Tl2OsCl2F4 (C2/m) was studied in r2SCAN shifted to the HSE06 gap, where its calculated onset–gap separation (E_onset − E_gap) equals 0.02 eV, its lowest photon energy with direct absorption coefficient α_dir ≥ 10 μm⁻¹ equals 3.16 eV, its α at 589 nm (direct transitions only) equals 2.0 per μm and its ideal solar cell efficiency η (thickness L = 0.5 μm, direct absorption) equals 11.0 %.
Within r2SCAN+rVV10 shifted to the HSE06 gap, tetragonal SrCaTe4 (P4/nbm) is found to have a calculated onset–gap separation (E_onset − E_gap) of 1.18 eV, a lowest photon energy with direct absorption coefficient α_dir ≥ 10 μm⁻¹ of 2.14 eV, an α at 589 nm (direct transitions only) of 8.6 per μm and an ideal solar cell efficiency η (thickness L = 0.5 μm, direct absorption) of 6.7 %.